Crystal & Symmetry & System & Method & Computed electronic band gap [eV] \\
\hline
delta-Al3Ni2 & P-3m1 & +0.8% uniaxial strain along [0001] & GGA-PBE & 0.00 \\